At the r²SCAN+rVV10//rev-vdW-DF2 level, *Ir(CH₂CHCH₂)₂ → *Ir(CH₂CHCH₂)(CH₂CHCH) + *H over Ir(211) (remark: the same calculation in rev-vdW-DF2 missed its lab check) shows an energy barrier for the surface reaction from the adsorbed initial state of 0.35 eV.
At the rev-vdW-DF2 level, an isolated Ir adatom on clean β-Si₃N₄(0001) (remark: the same calculation in r2SCAN+rVV10 missed its lab check on barriers; the surface is metastable, as it has a lower form) shows a minimum activation energy for surface diffusion by hopping of 2.622 eV.
At the PBEsol (partly with r²SCAN force constants) + T-matrix and Boltzmann transport level, a Niᵢ center in 4H-carborundum [#186] (direction-averaged, 4H stacking, 1 × 10²⁰ uncharged defects per cm³) (remark: the same calculation in r2SCAN missed its lab check; from a small supercell, whose images affect the defect strongly) shows a thermal conductivity (lattice part, 200 K) of 297 W/mK, a thermal conductivity (lattice part, 400 K) of 135 W/mK and a thermal conductivity (lattice part, 600 K) of 91.6 W/mK.
At the RPBE level, substitutional Cu on the Ni site at the Σ5(310)[001] symmetric tilt grain boundary of CsCl-type NiAl (with 1.29 solute atoms per square nanometre) (remark: not checked against measurements) shows an E_seg at the most stable site vs. the same site type in bulk NiAl (negative if bound) of -0.25 eV.
At the HSE06 level, a Si dangling bond back-bonded to three C atoms near the SiO₂/4H-SiC(1-100) interface (depth 0.4 Å in 4H-SiC, interface 2) (remark: one site in one model; a nearby site is lower; a lower state of another sort isn't counted; this method failed its lab check) shows an E(0/-1) − E_V, with E_V of amorphous SiO₂ of 5.37 eV and a trap level (0/-1) below E_C of a-SiO₂ of 2.11 eV.
At the HSE06 on r²SCAN geometries level, an O vacancy (charge +1) in amorphous ternary oxide containing indium and gallium in a mole ratio of 1 to 1 (remark: not checked against measurements; a learned potential made the glass; such forms are almost never the stable ones; some sites may ionize in a larger cell; some sites aren't minima in HSE06) shows a second-moment width √M_2 of the whole EPR spectrum from In, Ga and H hyperfine couplings (mean value for 26 sites) of 235.9 mT, a σ of the entire EPR pattern (In, Ga and H hfs), min of 26 sites of 48.1 mT, a greatest overall electron spin resonance rms line width due to In, Ga and H hyperfine structure among 26 sites of 819.3 mT and a 1σ spread of ΔB_rms for the full ESR pattern from In, Ga and H hyperfine splittings (26 sites) of 208.5 mT.
At the ωB97M(2) with measured sublimation enthalpies level, Ru(CH₂CHCHCH₂)(CO)₃(g) + 3/4 CH₃CH₂OH(g) = Ru(s) + 1/4 CH₂CHCHCH₂(g) + 3/4 CH₃CHO(g) + 3 CH₂CO(g) (remark: the same calculation in ωB97M-V missed its lab check) shows a reaction enthalpy ΔH at T = 298 K of 3.75 eV.
At the r²SCAN level, Cl on the Si site at the Σ11 (113)[1-10] symmetric tilt grain boundary in fluorite NiSi₂ (areal solute density 1/0.72 nm⁻²) (remark: not checked against measurements) shows a change in Griffith work of interfacial separation per solute atom (Rice-Wang, negative if embrittling), solute at the energetically preferred site on either fracture surface of -2.02 eV, a segregation-induced change in ideal work of fracture per unit area, solute at its most stable site on either fracture surface of -0.45 J/m2 and a solute segregation energy to the free surface of NiSi₂, substitutional bulk reference, most favourable site on either fracture surface (negative favours segregation) of -3.94 eV.
At the HSE06 on r²SCAN geometries level, an O atom (bonded to 1 In and 3 Ga; 3.65 Å from the defect) at an O vacancy holding one H (charge +1; as H on metal; the missing O was bonded to 3 In and 1 Zn; nearest metals In at 2.1 Å, In at 2.1 Å, In at 2.5 Å, Zn at 2.7 Å and Ga at 3.1 Å) in amorphous InGaZnO₄ generated with a cooling rate of 3 K/ps (remark: such values missed their lab check; a learned potential made the glass) shows a C_Q(¹⁷O) of -2.87 MHz.
According to r²SCAN with semicore states, an O atom (bonded to 3 Ga at 1.80 to 1.96 Å) in amorphous 3:2:1 indium-gallium-zinc oxide (no defects, quench #2) (remark: such values missed their lab check; a learned potential made the glass) has a C_Q(¹⁷O) of 4.54 MHz.
According to PBEsol ΔSCF on r²SCAN+rVV10 geometries, a surface Ti atom (bonded to 5 N, and to Cl of the adsorbate; level with the adsorbate-free surface's top heavy atom) beside the adsorbed product of the step SiMe3Cl → SiMe3* + Cl* on clean TiN(100) slab (adsorption density 0.86 nm⁻²) (remark: its lab check passed, but had no case like this; the product may have lower forms) has a XPS chemical shift of Ti 2p3/2 from the substrate component of 0.35 eV.
According to harmonic transition-state theory on r²SCAN+rVV10//rev-vdW-DF2, the elementary step Si₃H₈(ads) + F(ads) → SiH₃SiH₂SiH₂(ads) + HF(ads) on the Si-terminated (110) surface of Mo₅Si₃ (remark: the same calculation in rev-vdW-DF2 missed its lab check on barriers; a bond is so stretched that an adsorbate may be little more than its pieces; only an estimate, as no saddle converged; a reactant or product has no intact minimum) has a log10 k_b (s⁻¹ per site, unit coverages) at 300 °C of 12.3.
According to r²SCAN+rVV10, the etch step (*O)3Si(OH) + HF(g) → (*O)3SiF + H2O(g) (HF replacing OH) on a-SiO₂ slab with a trimethylsilyloxy surface density of 2.1/nm² and a surface OH density of 2.1/nm² (reaction site: Si, initial bonds to O: 1.60, 1.61, 1.62 and 1.65 Å, bond broken: 1.62 Å, cell area: 1.45 nm²) (remark: this method missed its lab check on barriers; one patch of a glass that a learned potential made; one site of one small amorphous model) has an intrinsic activation barrier (referenced to the adsorbed reactants) of 1.14 eV, a barrier height relative to the separated reactants of 0.57 eV and a transition-state energy relative to the adsorbed products of 1.33 eV.
According to r²SCAN, interstitial P in diamond cubic Si [Fd-3m] has a distance between P and its nearest neighbor Si in the 0 charge state of 2.16 Å and a distance between P and its nearest neighbor Si in the -1 charge state of 2.12 Å.
At the r²SCAN+rVV10//rev-vdW-DF2 level, *CH₃NC → *CH₂NC + *H over Cu(111) (remark: the same calculation in rev-vdW-DF2 missed its lab check) shows an energy barrier for the surface reaction from the adsorbed initial state of 1.47 eV.
At the r²SCAN on r²SCAN+rVV10 geometries level, one CO molecule in organosilicate glass (SiCOH) with one methyl group to three Si (modelled as Si30C10O55H30) (at one cell's bottleneck, centred 1.69 Å from the nearest atom of the undisturbed glass, closest contact O to H 2.41 Å) (remark: not checked against measurements; the glass is a bond-switching model) shows an overall permeation barrier along the optimal minimum-energy path (MEP) through the glass, referenced to the isolated gas species of 0.61 eV.
According to r²SCAN, an O atom (bonded to 2 In and 2 Ga; 2.78 Å from the defect) at an O vacancy (charge +2; the missing O was bonded to 1 In and 2 Ga; nearest metals Ga at 2.0 Å, In at 2.4 Å, Ga at 2.5 Å, Ga at 3.4 Å and Ga at 3.7 Å) in amorphous In-Ga oxide (In:Ga = 1:5) (remark: not checked against measurements; a learned potential made the glass; the structure isn't a minimum in HSE06; includes a lasting rearrangement of the glass; without the cell's charged background, about 0.2 eV higher per unit of positive charge; with the core hole its sign may differ) has an O 1s BE shift (initial state only) vs. mean O BE of the defect-free film of 0.61 eV and an initial-state chemical shift of the O 1s XPS binding energy from the same atom's defect-free value of 0.27 eV.
At the CCSD(T)//ωB97X-D3(BJ) level, dissociative electron attachment to gas-phase AlH(OSiH₃) forming SiH₃O⁻ and AlH (remark: not checked against measurements) shows a thermodynamic threshold energy at 0 K of 1.08 eV.
At the PBEsol level, Lu-doped rocksalt Ga₀.₇₅Sc₀.₂₅N with 4.17% of the cation sites substituted (zero external stress, random alloy modelled by one Ga₃₄Sc₁₂Lu₂N₄₈ SQS) (remark: not checked against measurements) shows an a-axis lattice constant of 4.317 Å.
According to RPBE//rev-vdW-DF2, breakdown of SiClCH₂CHCH₂ already adsorbed on Ni/Si-terminated NiSi(111) into CH₂CHCH₂* and SiCl* (remark: not checked against measurements; the surface itself rearranges) has a reaction energy at infinite separation of the adsorbed species of -0.72 eV.
According to HSE06, erbium replacing germanium in zinc blende Ge0.5Si0.5 has a distance between Er and its nearest neighbor Si in the +1 charge state of 2.68 Å, an erbium displacement from the lattice site in the +1 charge state of 1.03 Å, a distance between Er and its nearest neighbor Si in the 0 charge state of 2.71 Å, an erbium displacement from the lattice site in the 0 charge state of 1.06 Å, a distance between Er and its nearest neighbor Si in the -1 charge state of 2.74 Å and an erbium displacement from the lattice site in the -1 charge state of 1.05 Å.
At the PBE0-D3(BJ)//ωB97X-D3(BJ) level, the gas-phase dissociative ionization e⁻ + InCl2(NEt2) → InCl(NEt2) + Cl⁺ + 2 e⁻ (remark: not checked against measurements) shows a thermodynamic threshold energy at 0 K of 16.55 eV.
At the scalar-relativistic PBE0 level, an isolated pair of neutral Ti and Mo atoms (lowest electronic state found, classical scattering by the repulsive part of the potential, by centre-of-mass energy) (remark: not checked against measurements) shows a diffusion cross-section Q⁽¹⁾ at E = 100 eV of 3.62 Å², a diffusion cross-section Q⁽¹⁾ at E = 300 eV of 2.36 Å², a diffusion cross-section Q⁽¹⁾ at E = 1000 eV of 1.32 Å² and a diffusion cross-section Q⁽¹⁾ at E = 3000 eV of 0.666 Å².
According to r²SCAN, Ti₂InC [#194] (remark: not checked against measurements) has an electron-phonon coupling strength λ of 0.134, a λ_tr along the a axis of 0.158, a transport EPC constant λ_tr (c axis) of 0.141 and an ω_ln (log-averaged phonon frequency) of 30.9 meV.
According to PBEsol, W at the coincidence interface of Mo(110) with Si-terminated 3C-SiC(111) (one solute atom per 0.84 nm², matched at 6:5 surface cells, rotated by 19.5°, SiC strained by 2.3% and 0.2%) (remark: the same calculation in r2SCAN missed its lab check; an idealized interface, with no sites tried inside the SiC) has a solute-induced change in the work of separation per solute atom in the Rice-Wang model, solute on the Mo side after fracture (negative = embrittling) of -0.01 eV.
At the ωB97X-D3(BJ) level, gaseous ReCl2 (name: rhenium dichloride) shows a Re–Cl interatomic distance (central atom to ligand) of 2.288 Å and a Cl–Re–Cl angle of 180 °.
According to HISS, an N vacancy near the interface of SiO₂ on polar GaN surfaces (5.9 Å into GaN from interface 2, N-face GaN (000-1) / SiO₂, 4-fold Ga coordination) (remark: one site in one model; the same calculation in HSE06 missed its lab check) has an effective Hubbard correlation energy U of the defect at charge +1 of 2.77 eV and an effective Hubbard correlation energy U of the defect at charge 0 of 0.06 eV.
According to transition-state theory on r²SCAN+rVV10 (no better than guessing on published processes), the initial uptake of tricarbonyl(trimethylenemethane)ruthenium after the inhibitor 1-hexyne (100 Pa; a full layer wherever it stays) on clean TiN(100) slab versus an a-Si₃N₄ slab with mixed termination (4.3 NH₂ + 4.3 NH per nm²) (P_prec = 10 Pa) (remark: this method missed its lab check on sticking probabilities; first steps on ideal surfaces, not a film's selectivity; one patch of a glass that a learned potential made; the limits are for a further step that takes 1 s or no time; the slab has a lower form; this approach missed its lab check on selectivity; uptake on TiN(100) is rough) has a lower limit of the base-10 logarithm of the rate of uptake on TiN(100) relative to that on Si₃N₄ at 150 °C of -22.6, a lower limit of the base-10 logarithm of the rate of uptake on TiN(100) relative to that on Si₃N₄ at 250 °C of -20.2, a lower limit of the base-10 logarithm of the rate of uptake on TiN(100) relative to that on Si₃N₄ at 350 °C of -19.0, a log10 of the TiN(100)/Si₃N₄ uptake rate ratio, upper limit, at 150 °C of -18.5, a log10 of the TiN(100)/Si₃N₄ uptake rate ratio, upper limit, at 250 °C of -13.5 and a log10 of the TiN(100)/Si₃N₄ uptake rate ratio, upper limit, at 350 °C of -11.7.
At the rev-vdW-DF2 with HSE06 band edges level, a Tiᵢ center in rhombohedral lanthanum aluminium oxide [#167] (μ_i = μ_i(pure element) for every species) (remark: a lower state may be missing; the guest may have taken a host atom's site; not checked against measurements) shows a formation energy with the Fermi level at midgap of 4.15 eV and a favored charge state for the Fermi level at the gap center of 4 e.
According to rev-vdW-DF2, W(CH₂)(CH₃) adspecies on the Si termination of tetragonal WSi₂(112) has a q_Bader(ads) of -0.57 e, a work function change upon adsorption at one adsorbate per 1.24 nm² of -0.29 eV and an upper end of the adsorbate's harmonic vibrational spectrum of 3020 cm^-1.
According to transition-state theory on optB88-vdW//r²SCAN+rVV10, the reaction MoO2Cl2 → MoOCl2* + O* at a full inhibitor layer of N,N-dimethylaniline (bound by PhNMe2 → C8H10N* + ½ H2; 2.0 per nm²) on bare molybdenum(110) (surface cell area 1.54 nm², p = 10 Pa) (remark: not checked against measurements; an unconfirmed saddle; the product can fall back, so it assumes a further step that takes 1 s; with estimated vibrations) has a log10(r_net / s⁻¹) per site at 250 °C, competing reactions neglected of -4.5, a log10(r_net / s⁻¹) per site at 400 °C, competing reactions neglected of -3.5 and a log10(r_net / s⁻¹) per site at 550 °C, competing reactions neglected of -2.9.
According to ωB97X-D3(BJ), gaseous ZrCl3(NC4H8)⁺ (doublet, cation of: trichloro(pyrrolidino)zirconium) has a ZPVE of 3.319 eV.